First-principles data

According to ωB97M-V/SMD//B3LYP-D4, the splitting of the Si–F bond in Si(SiH3)3–F (a cluster mimicking Si after halogen-based etching) by molecular water under aqueous conditions (associative reaction in pure water with 2 more waters included explicitly) (remark: this method missed its lab check) has an electronic energy of the product complex relative to the isolated reactants of -16.7 kJ mol⁻¹. At the ωB97M-V/SMD//B3LYP-D4 level, HF-induced splitting of SiH2(GeH3)-GeH3 (SiGe model cluster) at its Si–Ge bond under aqueous conditions (A-type (associative) path, +1 explicit H2O, 1 M etchant) (remark: this method missed its lab check; a structure keeps a stray imaginary mode) shows an electronic energy of the product complex relative to the isolated reactants of -79.4 kJ mol⁻¹.